Computed values

According to r²SCAN-D4/SMD//B3LYP-D4, the aqueous oxidation of the Si-H bond of SiH3-H by H2O2 with F⁻ (3 further explicit waters, etchant at 1 mol/L, its parts already together, multistep oxidation) (remark: this method missed its lab check) has a maximum Gibbs energy rise from the reactants or any minimum to a later transition state at 25 °C of 77.2 kJ mol⁻¹ and a lg(k/s⁻¹) per bond from Eyring theory at 25 °C and c(preassociated etchant) = 1 mol/L of -0.7.
According to PBEsol on HSE06 geometries, B on Ga's site next to Fe on Ga's site in wurtzite GaN (P63mc) (charge 0, spin 5/2, about C1 symmetry, nucleus: B with 4 N at 1.65 to 1.68 Å, part of the defect, 3.12 Å from the atom with the most spin) has an a_iso(¹¹B) of 1.45 MHz, an A_dip(¹¹B) (A∥ = A_iso + 2A_dip) of 0.83 MHz, an e²qQ/h for ¹¹B of 0.12 MHz and an integrated spin magnetization in the atom's Voronoi volume of 0.013 electrons.